{"compound": "HfZrSb", "space_group": "Pnma, #62", "method": "DFT-r2SCAN", "D_calc [g/cm³]": 9.73, "energy above the convex hull of competing phases [meV atom⁻¹]": 1, "cohesive energy Ec [eV/atom]": 5.53, "D(EF) [per eV per atom]": 0.75}
{"compound": "Sc3Ni2In3", "space_group": "P-62m, #189", "method": "DFT-r2SCAN", "D_calc [g/cm³]": 6.54, "cohesive energy Ec [eV/atom]": 4.10, "D(EF) [per eV per atom]": 0.55}
{"compound": "Ta2VN3", "space_group": "P-62m", "method": "DFT-r2SCAN", "D_calc [g/cm³]": 11.63, "energy above the convex hull of competing phases [meV atom⁻¹]": 46, "cohesive energy Ec [eV/atom]": 7.14, "D(EF) [per eV per atom]": 0.18}
{"compound": "Sn3As4", "space_group": "P-43m, #215", "method": "r²SCAN+rVV10", "D_calc [g/cm³]": 5.65, "energy above the convex hull of competing phases [meV atom⁻¹]": 14, "cohesive energy Ec [eV/atom]": 3.30}